Computed values

SCAN+rVV10 gives alpha-MoNiO4 (remark: doubtful: it includes the strain energy of another functional's geometry) an E_form of -1.96 eV per atom. Experimentally, it has a formation enthalpy of -251.3 kcal/mol (298 K). PET-OMat-S (machine-learned potential) gives Fe4Co3Pd (space group I41/amd) an E_form of 0.01 eV per atom. DFT-HSE06 predicts that ZrTi2VN4 (space group R-3m) (remark: doubtful: it includes the strain energy of another functional's geometry) has an E_form of -1.58 eV per atom. AM05 gives monoclinic yttrium cobalt telluride (Y3CoTe) (space group P2_1/m) (remark: doubtful: it includes the strain energy of another functional's geometry) an E_form of -0.64 eV per atom. DFT-r2SCAN predicts that orthorhombic strontium calcium copper nitride (SrCaCuN) (space group Cmcm) has an E_form of -0.50 eV per atom. DFT-PBEsol predicts that monoclinic Hg3Cd3SeTe5 (space group Cm) has an E_form of -0.27 eV per atom. MACE-MPA-0 (machine-learned potential) predicts that tetragonal V-Sn compound V2Sn (space group I4/mmm) has an E_form of -0.06 eV per atom. AM05 predicts that monoclinic lithium copper oxide (Li3Cu2O4) (space group C2/m) (remark: doubtful) has an E_form of -1.30 eV per atom. WC predicts that W2MoCrN4 (space group P-6m2) (remark: doubtful: it includes the strain energy of another functional's geometry) has an E_form of -0.68 eV per atom. DFT-PBEsol predicts that BiSbSi2O7 (space group C2) has an E_form of -2.15 eV per atom. r2SCAN+D3(BJ) gives RbScO2 (space group I-42d) an E_form of -2.96 eV per atom. DFT-HSE06 predicts that tetragonal Cu-Ni-In-Sn compound Cu8Ni4InSn3 (space group I4mm) (remark: doubtful: it relaxed to a cell whose proportions differ from the given one's by over 8%) has an E_form of -0.10 eV per atom. BEEF-vdW predicts that La3ZnCd2Ga9 (space group F222) has an E_form of -0.45 eV per atom. MACE-MPA-0 (machine-learned potential) predicts that MgHg2STeSe (space group Cm) has an E_form of -0.51 eV per atom. r2SCAN+D3(BJ)-ATM predicts that LaBiO4 (space group C2/c) has an E_form of -2.19 eV per atom. SCAN gives trigonal Pd-Sn-Pb compound Pd9Sn2Pb (space group P-3m1) (remark: doubtful: it includes the strain energy of another functional's geometry) an E_form of -0.43 eV per atom. rev-vdW-DF2 gives HfTeSCl2 (space group Cm) an E_form of -1.36 eV per atom. DFT-PBEsol gives monoclinic HgMg3SSe3 (space group Pm) an E_form of -0.99 eV per atom. OFR2 gives Co4CuSe8 (space group F-43m) (remark: doubtful: it includes the strain energy of another functional's geometry) an E_form of -0.38 eV per atom. MACE-MPA-0 (machine-learned potential) gives SrPd5Bi2 (space group Immm) an E_form of -0.40 eV per atom. DFT-r2SCAN gives orthorhombic vanadium chromium carbide (V2CrC2) (space group Cmc2_1) an E_form of -0.40 eV per atom. PET-MAD-S 1.6 (machine-learned potential) predicts that trigonal Ti-Ta-Mo compound TiTa2Mo6 (space group P-31m) has an E_form of -0.13 eV per atom. PET-OMat-S (machine-learned potential) predicts that tetragonal Rh-Pd compound Rh8Pd (space group I4/mmm) has an E_form of 0.03 eV per atom. DFT-r2SCAN predicts that orthorhombic lanthanum cobalt bismuth antimonide (La4CoBiSb) (space group Amm2) has an E_form of -0.77 eV per atom.